Calculated properties

RPBE gives S solute diffusion along the fcc-Cu Σ7 (321)/[-111] symmetric tilt GB (remark: the same calculation in r2SCAN missed its lab check) an E$_m$ of the substitutional S–Cu vacancy pair along [-111] of 0.79 eV and an E$_m$ of the substitutional S–Cu vacancy pair along [1-45] of 0.79 eV.